compound & theory & remark & distance to the nearest Ag atom at the step's foot [Å] & Bader atomic charge at the step foot [e] & magnitude of the Hirshfeld spin moment at the step's foot [Bohr magnetons] \\
\hline
lone Zr adatom at a square-microfaceted A step on Ag(111) & r²SCAN+rVV10 & the adatom is metastable, as it's lower once it enters or rearranges the surface; functionals disagree on its spin & 2.79 & 1.19 & 1.38 \\